r²SCAN gives Cl_i in a-InGaZnO4 (charge -1, as a chloride ion, with Cl bonded to Ga at 2.59 Å, Zn at 2.60 Å, In at 2.65 Å, In at 2.86 Å) (remark: a learned potential made the glass) a highest harmonic wavenumber of the defect with the host atoms frozen of 252 cm⁻¹ and a net charge on that Cl (Bader partitioning) of -0.69 e.
r²SCAN gives F_i defect in amorphous In-Ga oxide, cation ratio In:Ga = 1:1 (q = -1, fluoride, d(F–Ga) = 1.94 Å, 1.97 Å) (remark: a learned potential made the glass) a highest harmonic wavenumber of the defect with the host atoms frozen of 426 cm⁻¹ and a net charge on that F (Bader partitioning) of -0.79 e.
r²SCAN gives one added water molecule (whole or as two hydroxyls) in amorphous Ga-Zn oxide (Ga:Zn = 2:1) (charge 0, as two hydroxyls, with O bonded to Zn at 1.98 Å, Zn at 2.31 Å, and O bonded to Ga at 1.91 Å, Zn at 1.98 Å) (remark: a learned potential made the glass) a highest harmonic wavenumber of the defect with the host atoms frozen of 3512 cm⁻¹ and a mean QTAIM charge of those O atoms of -1.30 e.
r²SCAN predicts that N on O's site in amorphous In-Ga oxide (In:Ga = 1:5) (charge -1, as a nitride ion, with N bonded to Ga at 1.82 Å, Ga at 1.83 Å, In at 2.07 Å) (remark: a learned potential made the glass) has a highest harmonic wavenumber of the defect with the host atoms frozen of 779 cm⁻¹ and a net charge on that N (Bader partitioning) of -1.55 e.